Computed values

formula & symmetry & functional & result \\
\hline
RbCaSbS$_{4}$ & P2$_{1}$/m & r2SCAN+rVV10 & mean Bader basin volume (Rb) 28.4 Å³; mean Bader basin volume (Ca) 14.2 Å³; mean Bader basin volume (Sb) 17.7 Å³; mean Bader basin volume (S) 34.5 Å³ \\
Cs3Ca2PaTe6 & C2/m & r2SCAN+rVV10 & nearest neighbours (Pa–Te) 3.02 Å; nearest neighbours (Ca–Te) 3.19 Å; nearest neighbours (Cs–Te) 3.75 Å \\